Computed values

r2SCAN-D4//ωB97X-D3(BJ) gives the gas-phase dissociative electron attachment e⁻ + InMeBr → InBr⁻ + CH3 (remark: not checked against measurements) a thermochemical threshold energy at 0 K of -0.05 eV.
CCSD(T)//ωB97X-D3(BJ) gives electron-impact ion-pair formation from gas-phase CClBr2I giving CClBrI⁺ and Br⁻ (remark: not checked against measurements) a thermochemical threshold energy at 0 K of 6.71 eV.
ωB97M-V//ωB97X-D3(BJ) gives electron-impact ion-pair formation from gas-phase SeH(NH2) giving Se(NH2)⁺ and H⁻ (remark: not checked against measurements; spin-contaminated) a thermochemical threshold energy at 0 K of 10.54 eV.
CCSD(T)//ωB97X-D3(BJ) predicts that the gas-phase dissociative ionization e⁻ + InMeF → InF + CH3⁺ + 2 e⁻ (remark: not checked against measurements) has a thermochemical threshold energy at 0 K of 10.24 eV.
ωB97M-V//ωB97X-D3(BJ) gives neutral loss of OH on electron ionization of gaseous PO(OH)2 (products: PO(OH)⁺ + OH + 2 e⁻) (remark: not checked against measurements) a thermochemical threshold energy at 0 K of 13.22 eV.
PBE0-D3(BJ)//ωB97X-D3(BJ) gives the gas-phase dissociative ionization e⁻ + GaMe2(hfac) → GaMe2 + hfac⁺ (rearranged) + 2 e⁻ (hfac: hexafluoroacetylacetonato) (remark: not checked against measurements) a thermochemical threshold energy at 0 K of 14.85 eV.
B2GP-PLYP-D3(BJ)//ωB97X-D3(BJ) gives the gas-phase dissociative ionization e⁻ + GaMeI2 → GaMeI⁺ + I + 2 e⁻ (remark: not checked against measurements) a thermochemical threshold energy at 0 K of 9.76 eV.
PBE0-D3(BJ)//ωB97X-D3(BJ) predicts that the gas-phase dissociative electron attachment e⁻ + InCpMe → InCp⁻ (rearranged) + CH3 (remark: not checked against measurements) has a thermochemical threshold energy at 0 K of 0.34 eV.
B2GP-PLYP-D3(BJ)//ωB97X-D3(BJ) predicts that the ionizing collision of an electron with a free TeHI molecule producing TeH + I⁺ + 2e (remark: not checked against measurements) has a thermochemical threshold energy at 0 K of 11.82 eV.
r2SCAN-D4//ωB97X-D3(BJ) gives the gas-phase dissociative ionization e⁻ + GeMe3(OAc) → GeMe3 + OAc⁺ (rearranged) + 2 e⁻ (remark: not checked against measurements) a thermochemical threshold energy at 0 K of 12.06 eV.
ωB97M-V//ωB97X-D3(BJ) gives the reaction NiOBr(g) + e⁻ → NiO⁺(g) + Br(g) + 2e⁻ (remark: not checked against measurements) a thermochemical threshold energy at 0 K of 12.01 eV.
r2SCAN-D4//ωB97X-D3(BJ) predicts that the H-loss channel forming SiCl2Br⁻ in DEA to gaseous SiHCl2Br (remark: not checked against measurements) has a thermochemical threshold energy at 0 K of 0.85 eV.
ωB97M-V//ωB97X-D3(BJ) predicts that the polar dissociation of gaseous HfCl3(NiPr2) under electron impact (negative ion: HfCl3⁻, positive ion: rearranged NiPr2⁺) (remark: not checked against measurements) has a thermochemical threshold energy at 0 K of 8.09 eV.
PBE0-D3(BJ)//ωB97X-D3(BJ) predicts that the reaction GaH2(OH2)(g) + e⁻ → GaH(OH2)⁺(g) + H(g) + 2e⁻ (remark: not checked against measurements) has a thermochemical threshold energy at 0 K of 9.06 eV.
B2GP-PLYP-D3(BJ)//ωB97X-D3(BJ) predicts that the gas-phase dissociative ionization e⁻ + IrCp(CO)(SMe2) → Ir(CO)(SMe2) + Cp⁺ + 2 e⁻ (remark: not checked against measurements) has a thermochemical threshold energy at 0 K of 12.00 eV.
CCSD(T)//ωB97X-D3(BJ) predicts that electron-impact ion-pair formation from gas-phase AsClBr2 giving AsBr2⁺ and Cl⁻ (remark: not checked against measurements) has a thermochemical threshold energy at 0 K of 7.91 eV.
CCSD(T)//ωB97X-D3(BJ) predicts that the gas-phase ion-pair formation e⁻ + SeMe(CF3) → SeMe⁺ + CF3⁻ + e⁻ (remark: not checked against measurements) has a thermochemical threshold energy at 0 K of 9.87 eV.
B2GP-PLYP-D3(BJ)//ωB97X-D3(BJ) gives the electron-attachment-induced cleavage of vapor-phase C5F10O into neutral CF3C(O)C(CF3)2 and the atomic fluorine anion (parent molecule: perfluoro(3-methyl-2-butanone)) (remark: not checked against measurements) a thermochemical threshold energy at 0 K of 1.03 eV.
B2GP-PLYP-D3(BJ)//ωB97X-D3(BJ) predicts that the gas-phase ion-pair formation e⁻ + SnClI → SnCl⁺ + I⁻ + e⁻ (remark: not checked against measurements) has a thermochemical threshold energy at 0 K of 6.98 eV.
B2GP-PLYP-D3(BJ)//ωB97X-D3(BJ) gives the gas-phase dissociative ionization e⁻ + TaCl5(thf) → TaCl4(thf) + Cl⁺ + 2 e⁻ (thf: tetrahydrofuran) (remark: not checked against measurements) a thermochemical threshold energy at 0 K of 16.70 eV.
PBE0-D3(BJ)//ωB97X-D3(BJ) gives the process ReCl(g) + e⁻ → Re⁺(g) + Cl(g) + 2e⁻ (remark: not checked against measurements; includes a large, rough spin-orbit shift; a ground state's spin is unsure) a thermochemical threshold energy at 0 K of 11.00 eV.
r2SCAN-D4//ωB97X-D3(BJ) predicts that the gas-phase dissociative electron attachment e⁻ + SnHCl3 → SnHCl2 + Cl⁻ (remark: not checked against measurements) has a thermochemical threshold energy at 0 K of 0.09 eV.
CCSD(T)//ωB97X-D3(BJ) predicts that the Cl-loss channel forming SiI⁻ in DEA to gaseous SiClI (remark: not checked against measurements) has a thermochemical threshold energy at 0 K of 2.72 eV.
r2SCAN-D4//ωB97X-D3(BJ) predicts that the ionizing collision of an electron with a free SiHClBrI molecule producing SiHBrI + Cl⁺ + 2e (remark: not checked against measurements) has a thermochemical threshold energy at 0 K of 17.44 eV.